{"formula": "Y₀.₇La₀.₃O₁.₅/gallium nitride gate stack", "xc": "dielectric-dependent PBE0", "remark": "a learned potential made the glass", "calculated dielectric film band gap (E_g) [eV]": 5.429}
{"formula": "Ti₀.₆Al₀.₄O₁.₈/ML molybdenum disulfide gate stack", "xc": "dielectric-dependent PBE0", "remark": "a learned potential made the glass; this method failed its lab check", "calculated dielectric film band gap (E_g) [eV]": 5.345}
{"formula": "Hf₀.₉Be₀.₁O₁.₉/gallium nitride gate stack", "xc": "dielectric-dependent PBE0", "remark": "a learned potential made the glass", "calculated dielectric film band gap (E_g) [eV]": 6.089}
{"formula": "Ga₀.₆Si₀.₄O₁.₇/4H-SiC gate stack", "xc": "dielectric-dependent PBE0", "remark": "a learned potential made the glass", "calculated dielectric film band gap (E_g) [eV]": 6.387}